{"formula": "Rh3Ti5", "sg": "Im-3m", "xc": "r²SCAN", "net spin moment [μB/atom]": 0.0}